Simulation summary

[HSE06@PBE] HfGeSi2O8 (P3m1, trigonal), pressure: 4.5 GPa: computed energy band gap = 6.13 eV
[HSE06@PBE] AlB3N4 (Pmm2), at 3 GPa: computed energy band gap = 3.55 eV